Computed values

crystal  method  remark  result
WSe2 (0001) [P6_3/mmc] with a MgTiO3 (0001) [R-3] overlayer  r²SCAN+rVV10  -  work of separation 0.422 J/m²; shortest distance across 2.95 Å; interface dipole 0.241 eV
Fm-3m PbSe(110) on C2/m As2Te3(201)  r²SCAN+rVV10  -  work of separation 0.371 J/m²; shortest distance across 3.24 Å; interface dipole 0.118 eV
PtO2 (110) [Pnnm] with a CoSn2 (101) [I4/mcm] overlayer  r²SCAN+rVV10  this method failed a lab check: work of separation  work of separation 2.48 J/m²
RuAs2 (010) [Pnnm] with a BaSiO3 (001) [P2_12_12_1] overlayer  r²SCAN+rVV10  -  work of separation 0.522 J/m²; shortest distance across 2.89 Å; interface dipole -1.33 eV
P63/mmc Ti2InN(0001) on P63/mmc SrIn2P2(0001)  r²SCAN+rVV10  this method failed a lab check: work of separation  work of separation 2.65 J/m²
P-43m Cu3VS4(110) on P42/nmc ZrO2(001), fit 3  r²SCAN+rVV10  -  work of separation 0.734 J/m²; shortest distance across 1.89 Å; interface dipole -0.210 eV
Im-3m Li(100) on Fm-3m NbN(100)  r²SCAN+rVV10  -  work of separation 1.61 J/m²; shortest distance across 1.94 Å; contact potential 0.157 eV
CaTe (100) [Fm-3m] with an YOF (0001) [R-3m] overlayer  r²SCAN+rVV10  -  work of separation 0.424 J/m²; shortest distance across 2.38 Å; interface dipole -0.679 eV
InSe (0001) [P6_3/mmc] with a RbAu (110) [Pm-3m] overlayer  r²SCAN+rVV10  -  work of separation 0.300 J/m²; shortest distance across 3.13 Å; interface dipole -0.817 eV
Ba(110) on C-ended Ti3AlC(111) (antiperovskite structure)  r²SCAN+rVV10  -  work of separation 2.02 J/m²; work of adhesion (at most twice the metal's surface energy) 0.798 J/m²; contact angle 0 degrees; spacing 1.85 Å
Cmcm Zr3AlN(001) on R-3m Bi2Te2Se(0001)  r²SCAN+rVV10  this method failed a lab check: work of separation  work of separation 1.71 J/m²
Sb2S3 (100) [Pnma] with a ZrMo2 (110) [Fd-3m] overlayer, coincidence cell 2  r²SCAN+rVV10  this method failed a lab check: work of separation  work of separation 3.39 J/m²
P-3m1 Mg3Sb2(01-11) on I-42d CuInSe2(110), fit 2  r²SCAN+rVV10  -  work of separation 0.513 J/m²; shortest distance across 2.57 Å; interface dipole -0.116 eV
AlInAs2 (100) [P-4m2] [zincblende (110)] with a VNi3 (101) [I4/mmm] overlayer, coincidence cell 2  r²SCAN+rVV10  this method failed a lab check: work of separation  work of separation 3.31 J/m²
NiSb (10-10) [P6_3/mmc] with a W5Si3 (100) [I4/mcm] overlayer  r²SCAN+rVV10  -  work of separation 1.87 J/m²; shortest distance across 2.25 Å; contact potential -0.436 eV
Pm-3n W(110) on P-3m1 Mg3Nb6O11(11-20)  r²SCAN+rVV10  this method failed a lab check: work of separation  work of separation 3.00 J/m²
P4/mmm CoPt(100) on Fm-3m ZrO2(110)  r²SCAN+rVV10  this method failed a lab check: work of separation  work of separation 2.26 J/m²
TiSi2 (010) [Fddd] with an As (0001) [R-3m] overlayer  r²SCAN+rVV10  -  work of separation 0.865 J/m²; shortest distance across 2.57 Å; contact potential -0.0523 eV
ZnO (11-20) [P6_3mc] with an AgAuF4 (100) [I4/mcm] overlayer  r²SCAN+rVV10  -  work of separation 0.874 J/m²; shortest distance across 2.06 Å; interface dipole 0.255 eV
P63/mmc BaNiO3(10-10) on P63/mmc WSe2(0001)  r²SCAN+rVV10  -  work of separation 0.350 J/m²; shortest distance across 3.37 Å; interface dipole -0.362 eV
Pd4S (110) [P-42_1c] with a Pt (100) [Fm-3m] overlayer, coincidence cell 4  r²SCAN+rVV10  -  work of separation 3.88 J/m²; shortest distance across 2.65 Å; contact potential 0.989 eV
Ru (0001) [P6_3/mmc] with a TiB2 (0001) [P6/mmm] overlayer  r²SCAN+rVV10  -  work of separation 5.76 J/m²; shortest distance across 2.44 Å; contact potential -0.303 eV
P63/mmc Ho(0001) on C2/c Y2SiO5(11-1), fit 2  r²SCAN+rVV10  this method failed a lab check: work of separation  work of separation 1.63 J/m²
C (100) [Fd-3m] with a NiSb (10-10) [P6_3/mmc] overlayer  r²SCAN+rVV10  this method failed a lab check: work of separation  work of separation 1.99 J/m²